Calculated properties

gas-phase formation of SnHCl3 and BH2Cl from SnCl4 and BH3 via ligand exchange
functional: ωB97X-D3(BJ)
change in entropy from reactants to products at 298 K and 1 bar: 26.4 J/(mol K)
ZPE contribution to the enthalpy of reaction: 2.0 kJ/mol

gas-phase protolysis WH2Cp2 + N2H4 → WH(NH2NH)Cp2 + H2
functional: ωB97X-D3(BJ)
change in entropy from reactants to products at 298 K and 1 bar: -38.0 J/(mol K)
ZPE contribution to the enthalpy of reaction: -20.4 kJ/mol

gas-phase formation of Zn(C2H5)I and Al(C2H5)I2 from Zn(C2H5)2 and AlI3 via ligand exchange
functional: ωB97X-D3(BJ)
change in entropy from reactants to products at 298 K and 1 bar: 10.7 J/(mol K)
ZPE contribution to the enthalpy of reaction: 1.2 kJ/mol

gas-phase formation of SiH3Cl and SiH2ClN(CH3)2 from SiH3N(CH3)2 and SiH2Cl2 via ligand exchange
functional: ωB97X-D3(BJ)
change in entropy from reactants to products at 298 K and 1 bar: -10.1 J/(mol K)
ZPE contribution to the enthalpy of reaction: 1.0 kJ/mol

gas-phase insertion reaction of SiH2 with CuCl giving Cu(SiH2Cl)
functional: ωB97X-D3(BJ)
change in entropy from reactants to products at 298 K and 1 bar: -137.2 J/(mol K)
ZPE contribution to the enthalpy of reaction: 16.3 kJ/mol

gas-phase formation of CuH and SiCl(CH3)3 from CuCl and SiH(CH3)3 via ligand exchange
functional: ωB97X-D3(BJ)
change in entropy from reactants to products at 298 K and 1 bar: -10.2 J/(mol K)
ZPE contribution to the enthalpy of reaction: -7.9 kJ/mol

gas-phase formation of IrH(CO)3 and Al(CH3)2Cl from IrCl(CO)3 and AlH(CH3)2 via ligand exchange
functional: ωB97X-D3(BJ)
change in entropy from reactants to products at 298 K and 1 bar: 6.9 J/(mol K)
ZPE contribution to the enthalpy of reaction: 2.7 kJ/mol

gas-phase formation of AlH(C2H5)2 and AlH2(C2H5) from Al(C2H5)3 and AlH3 via ligand exchange
functional: ωB97X-D3(BJ)
change in entropy from reactants to products at 298 K and 1 bar: 34.2 J/(mol K)
ZPE contribution to the enthalpy of reaction: 2.3 kJ/mol

gas-phase oxidative addition Pt(acac)2 + SiH4 → PtH(SiH3)(acac)2, acac: acetylacetonate
functional: ωB97X-D3(BJ)
change in entropy from reactants to products at 298 K and 1 bar: -118.4 J/(mol K)
ZPE contribution to the enthalpy of reaction: 7.0 kJ/mol

homogeneous gas-phase protolytic reaction between Zn(CH3)2 and N2H4 producing Zn(NH2NH)(CH3) and CH4
functional: ωB97X-D3(BJ)
change in entropy from reactants to products at 298 K and 1 bar: -5.3 J/(mol K)
ZPE contribution to the enthalpy of reaction: -3.9 kJ/mol

gas-phase insertion reaction of SiH2 with SiH4 giving Si2H6
functional: ωB97X-D3(BJ)
change in entropy from reactants to products at 298 K and 1 bar: -139.1 J/(mol K)
ZPE contribution to the enthalpy of reaction: 16.0 kJ/mol

gas-phase silylation Pt(CH3)2(cod) + Si2H6 → Pt(SiH3)(CH3)(cod) + SiH3CH3, cod: 1,5-cyclooctadiene
functional: ωB97X-D3(BJ)
change in entropy from reactants to products at 298 K and 1 bar: 9.5 J/(mol K)
ZPE contribution to the enthalpy of reaction: 1.0 kJ/mol

the gas-phase abstraction TaBr5 + SiH3 → TaBr4 + SiH3Br
functional: ωB97X-D3(BJ)
change in entropy from reactants to products at 298 K and 1 bar: 16.5 J/(mol K)
ZPE contribution to the enthalpy of reaction: 9.2 kJ/mol

gas-phase silylation Ni(CH2CHCH2)Cp + SiH4 → Ni(SiH3)Cp + CH3CHCH2
functional: ωB97X-D3(BJ)
change in entropy from reactants to products at 298 K and 1 bar: 79.5 J/(mol K)
ZPE contribution to the enthalpy of reaction: 3.6 kJ/mol

gas-phase reaction HfCpCl3 + HOSiH2OSiH2OH → Hf(OSiH2OSiH2OH)Cl3 + CpH, second reactant: a molecular model of a pair of neighbouring silanols; surface modeled: silica
functional: ωB97X-D3(BJ)
remark: the new group bends back onto the metal, which a surface may not allow
change in entropy from reactants to products at 298 K and 1 bar: -20.6 J/(mol K)
ZPE contribution to the enthalpy of reaction: -1.8 kJ/mol

gas-phase reaction Al(CH3CH(CH3)O)(CH3)2 + Si(OH)(OSiH3)3 → Al(CH3CH(CH3)O)(CH3)(OH) + Si(CH3)(OSiH3)3, second reactant: a molecular model of a lone silanol; surface modeled: silica
functional: ωB97X-D3(BJ)
change in entropy from reactants to products at 298 K and 1 bar: -41.3 J/(mol K)
ZPE contribution to the enthalpy of reaction: 4.6 kJ/mol

IrH(CO)4 + CH3 → Ir(CO)4 + CH4 (abstraction, gas phase)
functional: ωB97X-D3(BJ)
change in entropy from reactants to products at 298 K and 1 bar: -9.8 J/(mol K)
ZPE contribution to the enthalpy of reaction: 17.0 kJ/mol

vapor-phase abstraction reaction of IrH(CO)4 with hydrogen atoms producing Ir(CO)4 and H2
functional: ωB97X-D3(BJ)
change in entropy from reactants to products at 298 K and 1 bar: 15.4 J/(mol K)
ZPE contribution to the enthalpy of reaction: 3.7 kJ/mol

NbCl5 + SiCl3 → NbCl4 + SiCl4 (abstraction, gas phase)
functional: ωB97X-D3(BJ)
change in entropy from reactants to products at 298 K and 1 bar: -3.0 J/(mol K)
ZPE contribution to the enthalpy of reaction: 1.3 kJ/mol

gas-phase formation of Ta(CH3)Br4 and Al(CH3)2Br from TaBr5 and Al(CH3)3 via ligand exchange
functional: ωB97X-D3(BJ)
change in entropy from reactants to products at 298 K and 1 bar: 21.1 J/(mol K)
ZPE contribution to the enthalpy of reaction: 2.8 kJ/mol

vapor-phase oxidative addition (OA) step W(CO)5 + SiH2Cl2 → W(SiH2Cl)Cl(CO)5
functional: ωB97X-D3(BJ)
change in entropy from reactants to products at 298 K and 1 bar: -163.6 J/(mol K)
ZPE contribution to the enthalpy of reaction: 3.2 kJ/mol

gas-phase formation of RuO(CH3)F3 and Al(CH3)2F from RuOF4 and Al(CH3)3 via ligand exchange
functional: ωB97X-D3(BJ)
change in entropy from reactants to products at 298 K and 1 bar: 15.6 J/(mol K)
ZPE contribution to the enthalpy of reaction: 4.7 kJ/mol

the gas-phase reaction Ru(C2H5)Cp(CO)2 + cyclo[NHSiH2NHSiH2] → Ru(cyclo[NSiH2NHSiH2])Cp(CO)2 + C2H6, second reactant: a molecular model of a silazane ring of two Si; surface modeled: silicon nitride
functional: ωB97X-D3(BJ)
remark: a structure keeps a stray imaginary mode
change in entropy from reactants to products at 298 K and 1 bar: -21.9 J/(mol K)
ZPE contribution to the enthalpy of reaction: -2.0 kJ/mol

the gas-phase abstraction WBr5 + SiH3 → WBr4 + SiH3Br
functional: ωB97X-D3(BJ)
change in entropy from reactants to products at 298 K and 1 bar: -3.4 J/(mol K)
ZPE contribution to the enthalpy of reaction: 8.9 kJ/mol